DFT results

PdPtSe2 [P42/m]; r²SCAN; ΔHf -0.38 eV/atom
Al1 Ba2 In1 O5 [I4/mmm, #139], ion: O, by: vacancy, directions: 1; r²SCAN (on a learned potential's structures, which DFT didn't relax again where its forces were small, with any size correction from that potential's own relaxations); O vacancy migration barrier along the lowest-energy path 2.27 eV
Ac2 O12 Te3 [P2_1/c, #14]; HSE; calculated smallest direct band-gap energy Eg,dir 3.57 eV; theoretical density 6.77 g/cm3
Al2 Ge1 Se4 [P-3m1, #164]; r²SCAN+D4; ΔHf -0.70 eV/atom